Computed values

r²SCAN gives an interstitial O2 molecule in amorphous In-Zn oxide (In:Zn = 5:1) (remark: a learned potential made the glass; not checked against measurements, and a related check on crystals missed) a standard deviation over sites beside voids of the effective correlation energy U of 0.34 eV.
LAK gives La occupying one Hf lattice site in an orthorhombic-phase Hf0.5Zr0.5O2 stack with TiN(111) top and bottom electrodes and excess O at an areal density of 5.6 nm⁻² (host: orthorhombic Hf0.5Zr0.5O2, site coordination: 7 O, separation from the outer electrode plane at interface 1: 7.7 Å, density: 6.3×10¹³ cm⁻²) (remark: one site in one model; the oxide holds a little charge at the Fermi level) a charge state at the electrode Fermi level of -2 e.
HSE06 gives near-interface N_O plus F in an a-Al2O3/a-InGaZnO4 stack (6.5 Å from interface 1 on the amorphous InGaZnO4 side) (remark: one site in one model; includes a wider rearrangement of the stack; not checked against measurements) a binding energy (positive if bound) relative to interstitial F 6.3 Å into the amorphous InGaZnO4, Fermi level at the CBM of amorphous InGaZnO4 of -0.19 eV.
HSE06 on r²SCAN geometries gives an In atom (bonded to 6 O; 2.82 Å from the defect) at interstitial H (charge +1; as a hydroxyl; nearest metals In at 2.6 Å, In at 2.6 Å, Ga at 2.8 Å, In at 2.8 Å and In at 3.2 Å) in amorphous ternary oxide containing indium and gallium in a mole ratio of 3 to 1 (remark: such values missed their lab check, which had only other elements; a learned potential made the glass; includes a lasting rearrangement of the glass) a ¹¹⁵In quadrupolar coupling constant C_Q of 280 MHz.